Hf2Ge in I4/mcm was studied in DFT-r2SCAN, where its density equals 12.39 g/cm^3, its cohesive energy equals 6.25 eV per atom and its electronic DOS g(EF) equals 0.367 per eV per atom.
Within DFT-PBEsol, Ti₄O in Cmce is found to have a density of 4.92 g/cm^3, a signed distance to the hull of all other phases (positive above) of 18 meV atom⁻¹ and an electronic DOS g(EF) of 0.78 per eV per atom.
Within DFT-r2SCAN, CrFe₃Al₈ in P4₂/mnm is found to have a density of 4.62 g/cm^3, a signed distance to the hull of all other phases (positive above) of 47 meV atom⁻¹, a cohesive energy of 4.05 eV per atom and an electronic DOS g(EF) of 0.06 per eV per atom.
V₂MoO₅ in C2/m was studied in r2SCAN+U, where its density equals 5.00 g/cm^3, its signed distance to the hull of all other phases (positive above) equals 223 meV atom⁻¹ and its electronic DOS g(EF) equals 0.09 per eV per atom.
La₂Rh₃C₂ in P2₁/c was studied in DFT-r2SCAN, where its density equals 8.13 g/cm^3, its signed distance to the hull of all other phases (positive above) equals 65 meV atom⁻¹, its cohesive energy equals 6.14 eV per atom and its electronic DOS g(EF) equals 0.46 per eV per atom.
Within DFT-r2SCAN, Zr₂IrSn in Fm3̄m is found to have a density of 10.23 g/cm^3, a signed distance to the hull of all other phases (positive above) of 414 meV atom⁻¹, a cohesive energy of 5.83 eV per atom and an electronic DOS g(EF) of 1.22 per eV per atom.
BPTeSe₃ in P1 was studied in r2SCAN+rVV10, where its density equals 4.68 g/cm^3, its signed distance to the hull of all other phases (positive above) equals 93 meV atom⁻¹, its cohesive energy equals 3.49 eV per atom and its electronic DOS g(EF) equals 0.08 per eV per atom.
Within r2SCAN+rVV10, MgCdSe2 in I-42d is found to have a density of 4.51 g/cm^3 and a cohesive energy of 3.22 eV per atom.
Within r2SCAN+rVV10, T2-MgAl2C2 in P-3m1 is found to have a density of 2.99 g/cm^3, a signed distance to the hull of all other phases (positive above) of -40 meV atom⁻¹ and a cohesive energy of 5.14 eV per atom.
Rb7Mg3Os2Ta2O12F9 in P4/nmm was studied in DFT-r2SCAN, where its density equals 6.47 g/cm^3, its signed distance to the hull of all other phases (positive above) equals 38 meV atom⁻¹ and its cohesive energy equals 5.12 eV per atom.
Ba₃CaGeN₄ in P2₁3 was studied in DFT-r2SCAN, where its density equals 4.77 g/cm^3, its signed distance to the hull of all other phases (positive above) equals 228 meV atom⁻¹ and its cohesive energy equals 4.02 eV per atom.
Within DFT-r2SCAN, HgCd2O3 in R-3m is found to have a density of 8.68 g/cm^3, a signed distance to the hull of all other phases (positive above) of 7 meV atom⁻¹ and a cohesive energy of 2.83 eV per atom.
Nb4Cr2FeBe6 in R-3m was studied in DFT-r2SCAN, where its density equals 6.13 g/cm^3, its signed distance to the hull of all other phases (positive above) equals 146 meV atom⁻¹, its cohesive energy equals 4.68 eV per atom and its electronic DOS g(EF) equals 0.66 per eV per atom.
Within r2SCAN+rVV10, GaNbMoO₇ in Cm (treated as non-magnetic) is found to have a density of 4.78 g/cm^3 and a cohesive energy of 5.89 eV per atom.
Within DFT-r2SCAN, HfNbWFe₃ in R3m is found to have a density of 11.55 g/cm^3, a signed distance to the hull of all other phases (positive above) of 83 meV atom⁻¹, a cohesive energy of 5.86 eV per atom and an electronic DOS g(EF) of 0.71 per eV per atom.
Ru₂AgGe in P1 was studied in DFT-r2SCAN, where its density equals 10.62 g/cm^3, its signed distance to the hull of all other phases (positive above) equals 70 meV atom⁻¹ and its electronic DOS g(EF) equals 0.46 per eV per atom.
Within DFT-r2SCAN, Li₄CoFeS₄ in P4̄2m is found to have a density of 2.71 g/cm^3, a signed distance to the hull of all other phases (positive above) of 117 meV atom⁻¹ and a cohesive energy of 3.76 eV per atom.
Ge₃S₅ in P2₁ was studied in r2SCAN+rVV10, where its density equals 3.33 g/cm^3, its signed distance to the hull of all other phases (positive above) equals 70 meV atom⁻¹ and its cohesive energy equals 3.75 eV per atom.
Within r2SCAN+U, Fe₆In₇GaO₂₁ in P2₁/m is found to have a density of 6.22 g/cm^3 and a signed distance to the hull of all other phases (positive above) of 10 meV atom⁻¹.
Within optB88-vdW, Nb₂SeS₂ in P2₁/m is found to have a density of 5.67 g/cm^3 and an electronic DOS g(EF) of 0.52 per eV per atom.
NaAgF2 in R-3m was studied in DFT-r2SCAN, where its density equals 5.26 g/cm^3, its signed distance to the hull of all other phases (positive above) equals 8 meV atom⁻¹ and its cohesive energy equals 3.47 eV per atom.
Within r2SCAN+rVV10, Ti₂VTeSe₄ in C2/m is found to have a density of 5.65 g/cm^3, a signed distance to the hull of all other phases (positive above) of 33 meV atom⁻¹, a cohesive energy of 4.65 eV per atom and an electronic DOS g(EF) of 0.42 per eV per atom.
Sr₂LaTaO₆ in P2₁ was studied in SCAN, where its density equals 6.62 g/cm^3.
Within DFT-PBEsol, TiCrIr₂ in I4/mmm is found to have a density of 14.50 g/cm^3, a signed distance to the hull of all other phases (positive above) of 115 meV atom⁻¹ and an electronic DOS g(EF) of 0.63 per eV per atom.